First-principles data

otherwise hydrogen-covered silicon (110) face, band of the Si-H stretch of SiH bonded to Ge and two Si (one mode per cell) beside the reacting site before the step PH3(g) → PH2* + H* (at two bonded surface atoms (bare Ge and bare Ge)), 1.3 nm² per periodic cell / rev-vdW-DF2 / ⟨d⟩ of the stretching bonds 1.511 angstrom